r²SCAN + spin-orbit coupling predicts that electrons in Ba4Te3Se [Cmmm] has a maximum power factor per unit relaxation time (PF/τ) at room temperature of 10 ×10¹⁰ W/(m K² s), a maximum power factor per unit relaxation time (PF/τ) at 600 K of 29 ×10¹⁰ W/(m K² s) and a maximum power factor per unit relaxation time (PF/τ) at 900 K of 52 ×10¹⁰ W/(m K² s). r²SCAN gives In<sub>2</sub>ScBiO<sub>6</sub> [R3] a u<sub>rms</sub>,∥c(Bi, 298 K) of 0.081 Å, an rms thermal displacement of Bi atoms normal to the c axis at 298 K of 0.077 Å, a u<sub>rms</sub>,∥c(Sc, 298 K) of 0.078 Å, an rms thermal displacement of Sc atoms normal to the c axis at 298 K of 0.070 Å, a u<sub>rms</sub>,∥c(In, 298 K) of 0.076 Å and an rms thermal displacement of In atoms normal to the c axis at 298 K of 0.068 Å.